Q: What does r2SCAN give for TiTa5Ru6 (P2/m)?
A: The density of states within about 0.4 eV of the Fermi level is 0.562 states/eV per atom.

Q: What does BLYP give for Lu2CoGa8 (P4/mmm)?
A: The density of states within about 0.4 eV of the Fermi level is 0.382 states/eV per atom.